Simulation summary

With HSE06, we obtain for a (110)-oriented Ti$_2$MoPd surface [#225] (d$_{slab}$ = 11.0 Å) (remark: doubtful: it includes the strain energy of another functional's geometry) a surface energy σ of 2.43 J/m².
With PET-OMat-S (machine-learned potential), we obtain for Te substituting for Se (site 1 of 3) in Cr7Se8 [C2/m] (1 in 16) a substitution energy of 0.59 eV.
Calculations on Ba3Sc2Bi4 [C2/m] with PBEsol yield a lowest ω$_{opt}$(Γ) (< 0 if imaginary) of 37.79 cm⁻¹.
Calculations on a substitutional Hf impurity at the vanadium site (Hf$_{\mathrm{V}}$) in VMo$_7$ [#166] (substitution level 1/4) with r2SCAN+SOC (remark: doubtful: it includes the strain energy of another functional's geometry) yield a substitution energy of 0.18 eV.